Simulation summary

Calculations on Fe3Ni4Ga (I4/mmm) with r²SCAN yield an rms Fermi velocity of 4.64 10⁵ m/s, a plasma frequency for light polarized along a of 4.82 eV, a b-axis plasma frequency of 4.82 eV and a plasma frequency ω_p along c of 4.70 eV.
With r²SCAN, we obtain for FeRh5Ga4 (P4/mmm) an rms Fermi velocity of 4.47 10⁵ m/s, a plasma frequency for light polarized along a of 4.01 eV, a b-axis plasma frequency of 4.01 eV and a plasma frequency ω_p along c of 1.88 eV.
With r²SCAN, we obtain for NiIr3Si2 (P-4m2) an rms Fermi velocity of 6.97 10⁵ m/s, a plasma frequency for light polarized along a of 7.10 eV, a b-axis plasma frequency of 7.10 eV and a plasma frequency ω_p along c of 6.42 eV.
Calculations on DyCuPb (P63mc) with r²SCAN yield an rms Fermi velocity of 5.42 10⁵ m/s, a plasma frequency for light polarized along a of 2.29 eV, a b-axis plasma frequency of 2.29 eV and a plasma frequency ω_p along c of 1.36 eV.
Calculations on MnNi6Zn (P4/mmm) with r²SCAN yield an rms Fermi velocity of 4.75 10⁵ m/s, a plasma frequency for light polarized along a of 5.44 eV, a b-axis plasma frequency of 5.44 eV and a plasma frequency ω_p along c of 5.69 eV.
Calculations on L10 MnAl with r²SCAN yield an rms Fermi velocity of 5.04 10⁵ m/s.
Calculations on Mn3Al10 (P63/mmc) with r²SCAN yield an rms Fermi velocity of 2.80 10⁵ m/s.
With r²SCAN, we obtain for MnCo7 (Im-3m) an rms Fermi velocity of 5.82 10⁵ m/s, a plasma frequency for light polarized along a of 7.48 eV, a b-axis plasma frequency of 7.48 eV and a plasma frequency ω_p along c of 7.48 eV.